First-principles data

NH2- and NH-covered beta-phase Si3N4(0001) (6.0 and 6.0 per nm², respectively), surface N atom (bonded to 2 H and Si, and to Al of the adsorbate; level with the adsorbate-free surface's top heavy atom; one of 2 alike) beside the adsorbed product of the step N-AlMe(OiPr)* + NH3 → N-Al(NH2)(OiPr)* + CH4 (earlier: AlMe2(OiPr) monomer binds at N-H and loses Me as CH4), areal coverage of 0.67 per square nanometer; PBEsol ΔSCF on r2SCAN+rVV10 geometries (remark: its lab check passed, but had no case like this; the product may have lower forms); binding energy Eb of the nitrogen 1s level with respect to the vacuum level of the surface without adsorbates (calibrated to one measured line): 402.65 eV; ΔEB(N 1s) relative to the substrate line: 2.10 eV
a-SiO2 functionalized with OH at 4.1 groups/nm², N atom (in C12H31MoN4; bonded to H, 2 C and Mo) of reacted Mo(NtBu)2(NMe2)2 (turned into C12H31MoN4 (with H from the slab, on O)), areal coverage of 0.34 per square nanometer; r2SCAN ΔSCF on r2SCAN+rVV10 geometries (remark: its lab check passed, but had no case like this; one small patch, and a learned potential made the glass; the surface is metastable, as it has a lower form; other products may be lower); binding energy Eb of the nitrogen 1s level with respect to the vacuum level of the surface without adsorbates (calibrated to one measured line): 405.17 eV